Computed values

With rev-vdW-DF2, we obtain for a substitutional Zr impurity at a lattice site 3.9 Å beneath the (100) surface of Pd (remark: this method missed its lab check on pure metals) a Zr-for-Pd substitution energy vs. solid zirconium and palladium of -3.96 eV.

With hybrid DFT (HSE06), we obtain for Os replacing Al in wurtzite aluminium nitride (P6₃mc) (charge -1, spin 1, about C3v symmetry, nucleus: Al with 4 N at 1.88 to 1.90 Å, 5.42 Å from the atom with the most spin, mean of 3 alike) (remark: the isotropic part lacks core polarization) an aluminum-27 A-tensor principal value closest to zero of 1.67 MHz, an intermediate-magnitude principal value of the ²⁷Al hyperfine tensor of 1.68 MHz and a largest-magnitude principal value of the ²⁷Al hyperfine tensor of 2.25 MHz.

Calculations on RuO(OH)(a) → RuO(a) + OH(a), RuAl(110), Al/Ru termination with rev-vdW-DF2 yield a r(Ru···O) of the scissile bond in the transition structure of 2.97 Å, a rigid-slab imaginary frequency at the first-order saddle point, given as a positive number of 35 1/cm, a q_Bader(ads) at the TS of -2.02 e and a zero-point energy correction to the forward activation energy of -0.03 eV.

With HSE06 ΔSCF on r2SCAN+rVV10 geometries, we obtain for a C atom (in C2H6In; bonded to 3 H and In; one of 2 alike) of the adsorbed product of the step O-H* + InMe3 → O-InMe2* + CH4 on (OH + H)/GaAs(110) (one Ga-OH bond per top Ga, one As-H bond per top As) (surface coverage 0.74 nm⁻²) (remark: its lab check passed, but had no case like this; the surface is metastable, as it has a lower form; the product may have lower forms) an EB(C 1s) (adsorbate-free surface E_vac = 0, calibrated to one experimental line) of 288.27 eV.

Calculations on an isolated Ni atom on the clean (101̄0) surface of wurtzite-phase ZnO with DFT (PBEsol) (remark: the same calculation in r2SCAN+rVV10 missed its lab check on barriers; the adatom is metastable, as it's lower once it enters or rearranges the surface; assumes that the spin changes freely along the path) yield an Ed (hopping, easiest direction) of 0.529 eV and an adatom migration barrier for hopping in the second most favorable direction of 1.316 eV.

With optB88-vdW//rev-vdW-DF2, we obtain for AlCl₂* + NiCl₂* → AlCl₃* + NiCl* on NiAl(100) (Al termination) (remark: the same calculation in rev-vdW-DF2 missed its lab check; the saddle has no imaginary mode on a rigid slab; the saddle is only one stage's, and another may be higher; DFT didn't follow the whole path) an energy barrier measured from the isolated adsorbed reactants of 0.29 eV.

Calculations on an O atom (bonded to C, and to Hf of the surface; one of 3 alike) of intact adsorbed dicobalt hexacarbonyl tert-butylacetylene on HfO₂(1̄11) (monoclinic, hydroxylated, 2.3 terminal OH nm⁻² + 2.3 bridging OH nm⁻²) (surface coverage 0.76 nm⁻²) with HSE06 ΔSCF on r2SCAN+rVV10 geometries (remark: its lab check passed, but had no case like this; less sure, as electrons probably drifted into a level that the hole pulls down) yield an EB(O 1s) (adsorbate-free surface E_vac = 0, calibrated to one experimental line) of 539.35 eV and a XPS chemical shift of O 1s from the substrate component of 4.16 eV.

With r2SCAN+rVV10, we obtain for the (101) surface of anatase TiO₂, initially clean, following adsorption of 7.8 HCl nm⁻² (1.16 nm² surface cell) (remark: a rebuilt layer, which a real surface needn't reach) an E_vac(modified) − E_vac(unmodified), each relative to the potential deep in the slab of 0.97 eV.

Calculations on a C atom (bonded to 2 H, O and C; one of 4 alike) of intact adsorbed Si(OEt)4 on pristine MgO (100) facet (surface coverage 0.71 nm⁻²) with r2SCAN ΔSCF on r2SCAN+rVV10 geometries (remark: its lab check passed, but had no case like this) yield an EB(C 1s) (adsorbate-free surface E_vac = 0, calibrated to one experimental line) of 290.98 eV.

With DFT (r2SCAN), we obtain for strontium and hafnium co-doped zinc blende AlN, 12.5 at.% Sr and 12.5 at.% Hf on the cation sublattice (zero external stress, random alloy modelled by one Al₃₆Sr₆Hf₆N₄₈ SQS) (remark: not checked against measurements) a ΔE relative to wurtzite of 74.9 meV per formula unit.

Calculations on Ta(CH₃)₂(NH₂)Cl₂* + H* → Ta(CH₃)(NH₂)Cl₂* + CH₄* on the N-terminated ε-TaN(101̄1) surface with optB88-vdW//rev-vdW-DF2 (remark: the same calculation in rev-vdW-DF2 missed its lab check; a bond is so stretched that an adsorbate may be little more than its pieces; the barrier may be far too high, as the path may not begin at the reactant's lowest pose) yield an energy barrier measured from the isolated adsorbed reactants of 1.59 eV.

Calculations on an O atom (bonded to 4 In; 3.37 Å from the defect) at an O vacancy (charge +2; the missing O was bonded to 3 In; nearest metals In at 2.3 Å, In at 2.4 Å, In at 2.5 Å, Zn at 3.2 Å and In at 3.4 Å) in amorphous In-Ga-Zn oxide (In:Ga:Zn = 2:1:2) with DFT (r2SCAN) (remark: not checked against measurements; a learned potential made the glass; includes a lasting rearrangement of the glass; without the cell's charged background, about 0.2 eV higher per unit of positive charge; with the core hole its sign may differ) yield an O 1s binding energy shift in the initial-state approximation, relative to the O mean in the pristine film of 0.52 eV and an initial-state O 1s core-level binding energy shift relative to the same atom in the defect-free structure of 0.07 eV.

Calculations on gaseous Ti(NMe2)3(SMe) (name: tris(dimethylamido)(methanethiolato)titanium) with ωB97M-V//ωB97X-D3(BJ) yield a cation energy change on optimisation from the neutral molecule's geometry of -0.58 eV.

With r2SCAN+rVV10 on rev-vdW-DF2 geometries, we obtain for an ordered monolayer of the thiol C6HF5S (R-SH → RS* + ½ H2, R = pentafluorophenyl) on (111) face of bare iridium (remark: this kind of calculation missed its lab check; at one density or more, a ring has leant over, and binds through its carbons) a packing density with the lowest energy per molecule among 2.62, 3.14 and 3.93 of 2.62 molecules/nm².

Calculations on a Ga atom (with a share of the trapped electrons; neighbours O at 1.90, 1.91 and 1.96 Å; nearest metal Zn at 2.43 Å; 1.75 Å from the defect) at an O vacancy with one H 3.9 Å away (charge -1; as H on metal; the missing O was bonded to 2 Ga and 1 Zn; the metals nearest to the vacant site are Zn at 1.2 Å, Ga at 1.8 Å, Ga at 2.2 Å, Zn at 3.1 Å and Zn at 3.6 Å) in amorphous InGaZnO_x (In/Ga/Zn molar ratio 1/3/2) with DFT (r2SCAN) (remark: not checked against measurements; a learned potential made the glass; metals trap two of the electrons, and in HSE06 such forms are almost never as stable as charge +1; includes a lasting rearrangement of the glass; without the cell's charged background, about 0.2 eV higher per unit of positive charge; with the core hole its sign may differ) yield a Ga 1s binding energy shift in the initial-state approximation, relative to the Ga mean in the pristine film of -0.05 eV and an initial-state Ga 1s core-level binding energy shift relative to the same atom in the defect-free structure of -0.07 eV.

Calculations on the gas-phase dissociation ZnH(SMe)⁺ → ZnH + SMe⁺ (rearranged) with ωB97M-V//ωB97X-D3(BJ) (remark: not checked against measurements) yield a dissociation energy (T = 0 K) of 2.46 eV.

With PBEsol on HSE06 geometries, we obtain for the complex formed by Fe replacing Ga and Zn replacing Ga in monoclinic gallia (charge +2, spin 3, on the Ga site with 4 O at a mean 1.84 Å and the Ga site with 6 O at a mean 2.00 Å, about C1 symmetry, nucleus: Fe with 6 O at 1.78 to 2.16 Å, part of the defect and with the most spin) (remark: transition-metal guests' couplings missed their lab check; the ground state is unsure; not a gapped ground state in this method; the orbital term is left out, and may be large) a ⁵⁷Fe isotropic HFC constant of -8.98 MHz and an iron-57 axial hyperfine constant (A∥ − A_iso)/2 of 2.78 MHz.

With LAK on r2SCAN geometries, we obtain for an O atom (bonded to 4 In; 3.13 Å from the defect) at an O vacancy holding one H (charge +1; as H on metal; the missing O was bonded to 3 In; nearest metals In at 1.7 Å, In at 2.0 Å, In at 3.3 Å, Zn at 3.5 Å and In at 3.6 Å) in amorphous indium zinc oxide with an atomic In:Zn ratio of 2:1 (remark: such values missed their lab check; a learned potential made the glass; includes a lasting rearrangement of the glass) a C_Q (e²qQ/h) of ¹⁷O of 2.10 MHz.

With RPBE on r2SCAN geometries, we obtain for Re on Sc's site in Al3Sc (Pm-3m) (rich limits set by the pure elements or spontaneous vacancies, ignoring other compounds) (remark: not checked against measurements) a Re impurity formation energy in the Al-rich limit, referenced to bulk Re of 0.67 eV and a Re impurity formation energy in the Sc-rich limit, referenced to bulk Re of 2.42 eV.

With DD-RSH-CAM, we obtain for Ru on Ga's site in GaAl3P4 (P-43m) (an ordered alloy) a shortest Ru–P bond length, q = +1 of 2.27 Å, a Ru dopant offset from the lattice site at q = +1 of 0.01 Å, a shortest Ru–P bond length, q = 0 of 2.29 Å, a Ru dopant offset from the lattice site at q = 0 of 0.10 Å, a shortest Ru–P bond length, q = -1 of 2.33 Å and a Ru dopant offset from the lattice site at q = -1 of 0.00 Å.

Calculations on H atom transfer from adsorbed CH₃N(CH₃)CH₂CH₂NCH₃ to the Al-terminated Ni₂Al₃(101̄1) surface, leaving CH₃N(CH₃)CH₂CH₂NCH₂* with rev-vdW-DF2 (remark: the barrier may be too low, as DFT didn't follow the whole path) yield a r(C···H) of the scissile bond in the transition structure of 2.16 Å, a rigid-slab imaginary frequency at the first-order saddle point, given as a positive number of 35 1/cm, a q_Bader(ads) at the TS of -1.12 e and a zero-point energy correction to the forward activation energy of -0.16 eV.

With LAK on r2SCAN geometries, we obtain for an O atom (bonded to 2 Ga and 1 Zn at 1.81 to 2.02 Å) in amorphous Ga-Zn oxide (Ga:Zn = 5:1) (defect-free, quenched sample 3) (remark: such values missed their lab check; a learned potential made the glass) a C_Q (e²qQ/h) of ¹⁷O of 3.81 MHz.

Calculations on the complex formed by Al replacing Ga and H in an interstitial position in hexagonal gallium(III) nitride (total spin moment of 1 μB in the 0 charge state and 0 μB in the -1 charge state) with DD-r2SCAN (remark: one charge is never the lowest (negative U); the pair isn't bound at some charges; from an extrapolated curve; such barriers missed their lab check, and real ones can be far lower) yield a classical hole trapping barrier from configuration-coordinate potential energy curves, defect charge -1 before capture of 0.62 eV.

Calculations on Be-Zr co-doped wurtzite GaN with 25% Be and 25% Zr on the cation sites (zero external stress, random alloy modelled by one Ga₂₄Be₁₂Zr₁₂N₄₈ SQS) with DFT (PBEsol) (remark: the same calculation in r2SCAN+rVV10 missed its lab check) yield an optical dielectric constant normal to the c-axis of 6.74 and an ε∞,∥ of 6.92.

Calculations on the reaction Zn-O + NH3 → Zn-NH2 + H-O of one molecule with one Zn-O bond in Zn₂SiO₄ with an amorphous structure (one representative 1.94 Å bond, the attacked zinc having 4 O neighbours and the leaving O having 1 Si and 2 Zn neighbours at 106° and 113° from the bond, in the reacted configuration) with r2SCAN+rVV10 (remark: a learned potential made the glass; other bonds change too; the attacked bond doesn't fully break) yield a net Bader charge of the zinc atom under attack of 1.31 e, a q_Bader(leaving O) of -1.46 e, a q_Bader(N of the molecule) of -1.31 e and a partial charge (Bader) on the transferred H of 0.64 e.

Calculations on the complex formed by F replacing O and the O vacancy in ZrSiO₄ (zirconium orthosilicate) (I4₁/amd) (charge +1, atom: O with 1 Si at 1.65 Å and 2 Zr at 2.14 to 2.25 Å, 2.4 Å from the defect) with HSE06 ΔSCF on r2SCAN geometries (remark: such values missed their lab check) yield a change in oxygen 1s binding energy from its perfect-crystal value of 0.43 eV.

Calculations on the complex formed by Cl replacing O and Zr replacing Al in α-aluminium oxide (charge 0, spin 1, about C1 symmetry, nucleus: Zr with 5 O at 2.11 to 2.31 Å and 1 Cl at 2.35 Å, part of the defect and with the most spin) with PBEsol on HSE06 geometries (remark: hardly checked against measurements for such a metal; the ground state is unsure; the orbital term is left out, and may be large; the isotropic part lacks core polarization) yield an anisotropic component (A∥ − A_iso)/2 of the ⁹¹Zr hyperfine tensor of -10.7 MHz.

With transition-state theory with Eckart tunneling on PBE0-D3(BJ)//ωB97X-D3(BJ), we obtain for the gas-phase ligand exchange Rh(EtCp)(CO)2 + AlCl3 → RhCl(CO)2 + Al(EtCp)Cl2 (remark: not checked against measurements; in ωB97M-V at 300 °C it's limited by the products' separation, so only an upper bound) a log₁₀[k∞(100 °C)/(cm³ molec⁻¹ s⁻¹)] of -28.1, a log₁₀[k∞(200 °C)/(cm³ molec⁻¹ s⁻¹)] of -23.9, a log₁₀[k∞(300 °C)/(cm³ molec⁻¹ s⁻¹)] of -21.2 and a log₁₀[k∞(400 °C)/(cm³ molec⁻¹ s⁻¹)] of -19.3.

With ωB97X-D3(BJ), we obtain for the reaction of GaH(CH₃)₂ with H₂ to form GaH₂(CH₃) and CH₄ in the gas phase a Ga–H internuclear separation for the new bond in the first-listed product of 1.57 Å, a Mayer's bond order for the new gallium-hydrogen bond in the first-listed product of 0.95, a Hirshfeld charge q(Ga) in the first product of 0.43 e, a new H–C bond length in the second product of 1.10 Å and a H-C Mayer BO (bond formed, product 2) of 1.00.

With LAK on r2SCAN geometries, we obtain for an O atom (bonded to 2 Ga and 1 Zn; to 2 Ga and 2 Zn without the defect; 2.99 Å from the defect) at an O vacancy (charge 0; the missing O was bonded to 2 Ga and 1 Zn; nearest metals Ga at 1.4 Å, Ga at 1.6 Å, Zn at 2.4 Å, Ga at 3.1 Å and Ga at 3.3 Å) in amorphous gallium zinc oxide with an atomic Ga:Zn ratio of 2:1 (remark: such values missed their lab check; a learned potential made the glass) a C_Q (e²qQ/h) of ¹⁷O of 4.70 MHz.

Calculations on SiH₂CH₃ adsorbed on Si-terminated MnP-structured RhSi(011) (b < a < c) precovered with 12.6 Si nm⁻² (surface cell area 1.58 nm²) with rev-vdW-DF2 (remark: this method missed its lab check on clean surfaces; the search may have missed a lower arrangement of the layer) yield a formation energy relative to CH₄(g), SiH₄(g) and H₂(g) of -0.51 eV and a change in E_ads with respect to the pristine surface (positive = less strongly bound) of 0.52 eV.

Calculations on P diffusion along the Σ13 (31-40)[0001] symmetric tilt grain boundary in hcp Ru with DFT (PBEsol) (remark: the same calculation in r2SCAN missed its lab check) yield a P_Ru–V_Ru pair migration barrier along [0001] of 1.62 eV, a P_Ru–V_Ru pair migration barrier along [57̄20] of 2.80 eV, a migration activation energy Em of interstitial(cy) P parallel to [0001] of 1.69 eV and a migration activation energy Em of interstitial(cy) P parallel to [57̄20] of 1.99 eV.